Calculations on a thin film exposing the (100) face of ScPd2Cu (~10 Å thick ({110} of the parent tetragonal lattice), outermost Cu replaced by Au) with HSE06 yield a work function φ of 3.8 eV.

With HSE06, we obtain for the (101) facet of tetragonal Ni4Cu5 in I4/mmm, No. 139 (9.5 Å thick film) (remark: doubtful) a work function φ of 4.3 eV.

With PBEsol, we obtain for the (001) facet of monoclinic Au3Cu2 in C2/m, No. 12 (13.4 Å thick film) a work function φ of 5.0 eV.

Calculations on a two-dimensional structure of monoclinic ordered WSe0.5Te1.5 in Pm, No. 6 (2-layer stack) with HSE06+D3(BJ) (remark: doubtful) yield a work function φ of 4.5 eV.

Calculations on the (11-20) surface of CoPdCuSn in P3m1 (3.9 Å film) with PBEsol yield a work function φ of 4.4 eV.

With PBEsol, we obtain for the (100) surface of BaCuAlSi2 in I-4m2 (8.7 Å film) a work function φ of 3.4 eV.

With TM, we obtain for the (110) surface of ScHfIr2 in P4/mmm (11.0 Å film) a work function φ of 4.3 eV.

Calculations on the (110) facet of tetragonal RuCo2Al3 in P4/mmm, No. 123 (8.2 Å thick film) with LDA yield a work function φ of 4.9 eV.

Calculations on the (001) facet of orthorhombic MgY2 in Cmcm, No. 63 (5.4 Å thick film) with r2SCAN yield a work function φ of 3.3 eV.

With PBEsol, we obtain for the (010) facet of orthorhombic HfPtSi2 in Pmn21, No. 31 (17.1 Å thick film) a work function φ of 3.8 eV.

With PBEsol, we obtain for the (110) facet of tetragonal La2AsTe in P4/mmm, No. 123 (6.3 Å thick film) a work function φ of 3.2 eV.

With HSE06, we obtain for a (10-10) film of MgAl2B6 (about 14 Å thick ({11-20} on the underlying hexagonal axes), with Ga for the outermost Al) a work function φ of 4.9 eV.